Q: What does r2SCAN give for monoclinic silicon pyrophosphate in P2_1/c, no. 14?
A: The root-mean-square displacement of oxygen atoms along a at 298 K is 0.080 Å, the √⟨u_b²⟩ of O at 298 K is 0.082 Å and the O c-axis RMS displacement at 298 K is 0.079 Å.